Computed values

[r2SCAN ΔSCF] amorphous In-Ga-Zn oxide (In:Ga:Zn = 1:3:2), Zn atom (neighbours O at 1.84, 1.86 and 2.16 Å; nearest metal Ga at 2.82 Å; 2.75 Å from the defect) at an O vacancy (charge +2; the missing O was bonded to 2 In and 2 Zn; nearest metals In at 2.0 Å, In at 2.2 Å, Zn at 2.7 Å, Zn at 3.2 Å and Zn at 3.7 Å) (remark: not checked against measurements; a learned potential made the glass; without the cell's charged background, about 0.2 eV higher per unit of positive charge): Zn 2p core-level binding energy shift relative to the Zn average in the defect-free film = 1.22 eV
[DFT (PBEsol)] polar orthorhombic (Pca21) Hf0.5Zr0.5O2 with Sr on 3.12% of the cation sites and compensating vacancies on 1.56% of the O sites, (111) film, in-plane biaxial strain -3%, a single quasi-random Zr16Hf15SrO63 configuration (remark: not checked against measurements): orientationally averaged static dielectric constant, clamped cell = 23.7, out-of-plane static dielectric constant at fixed strain = 25.8, orientationally averaged ε∞ = 5.29, clamped static relative permittivity along a (long axis) = 20.0, b-axis static k value at fixed strain = 24.1, clamped static relative permittivity along the polar axis c = 26.9